According to ωB97X-D3(BJ), the product complex of the gas-phase ligand exchange Sb(N(CH3)2)3 + Zn(C2H5)2 → Sb(N(CH3)2)2(C2H5) + Zn(N(CH3)2)(C2H5) (S = 0) has a Sb-N bond length (bond that breaks during the reaction) of 2.62 Å, a Sb-N Mayer bond order (bond broken by the reaction) of 0.23, a Zn-C bond length (bond that breaks during the reaction) of 3.37 Å, a Zn-C Mayer bond order (bond broken by the reaction) of 0.03, a d(Sb–C) for the bond formed by the reaction of 2.14 Å and a MBO of the Sb–C bond that forms in the reaction of 1.03.